Computed values

orthorhombic CuMgVO4 (space group Cmcm, orthorhombic)
functional: r2SCAN+U
remark: without LO-TO splitting
highest-frequency Γ mode without LO–TO splitting: 874 cm-1

orthorhombic Sc7Pd2Te2 (space group Imm2, orthorhombic)
functional: r²SCAN
volume per atom: 22.5 A^3/atom

Na2Mn3O7 (space group P-1)
functional: r²SCAN
net magnetization: 0.00 μB/atom

tetragonal MgHgTe2 (space group I-42d, tetragonal)
functional: HSE
E_form: -0.65 eV atom⁻¹

monoclinic NbSbO5(111) (space group Cc, monoclinic)
functional: r²SCAN
remark: may be polar
γ_surf: 0.90 J/m^2

delafossite CuFeO2
functional: HSE
calculated smallest direct gap: 1.62 eV
density ρ: 5.49 g/cm^3
energy above the convex hull of competing phases: 6 meV atom⁻¹
expt.: density = 5.41 g/cm³ (delafossite)

chalcopyrite-type BeSiP2
functional: r²SCAN
net magnetization: 0.00 μB/atom

monoclinic HfW2O8 (space group C2/m, monoclinic)
functional: r2SCAN+rVV10
lattice thermal conductivity along the most conductive direction at 300 K (BTE, r2SCAN): 4.75 W m⁻¹ K⁻¹

MgTi2O2(PO4)2 (space group P21/c)
functional: r2SCAN0
net magnetization: 0.00 μB/atom

hexagonal LiRu6P4 (space group P-6m2, hexagonal)
functional: r2SCAN, from the Fermi surface
average plasma frequency ωp: 2.91 eV

NiTeO4 (space group I41md), temperature: 300
functional: Boltzmann equation in r2SCAN+U
remark: without scattering by spins
average κ_lat (r2SCAN+U, 300 K): 18.59 W m⁻¹ K⁻¹
minimum over directions of the lattice thermal conductivity κl at 300 K from Boltzmann transport using r2SCAN with a Hubbard U correction: 17.90 W m⁻¹ K⁻¹
lattice thermal conductivity anisotropy κ_max/κ_min at 300 K (r2SCAN+U, BTE): 1.12

orthorhombic ScTi2N3 (space group Immm, orthorhombic)
functional: r²SCAN
rigidity modulus: 191 GPa
Young's modulus E: 463 GPa